DFT results

DFT-PBEsol gives HfNiBi in F-43m, No. 216 (+3% (110) biaxial strain, out-of-plane dimension fixed) a wavenumber of the lowest-lying optical phonon at the Brillouin zone centre (negative if imaginary) of 115.6 cm-1.
DFT-PBEsol gives Hf2WNi in P4/mmm, No. 123 a wavenumber of the lowest-lying optical phonon at the Brillouin zone centre (negative if imaginary) of 91.43 cm-1.
DFT-HSE06 gives Ru2CoAl3 in P4/mmm, No. 123 a wavenumber of the lowest-lying optical phonon at the Brillouin zone centre (negative if imaginary) of 131.8 cm-1.
vdW-DF3-opt2 predicts that SnTe2 (tin ditelluride) in P6_3/mmc, No. 194 (remark: doubtful) has a wavenumber of the lowest-lying optical phonon at the Brillouin zone centre (negative if imaginary) of -32.75 cm-1.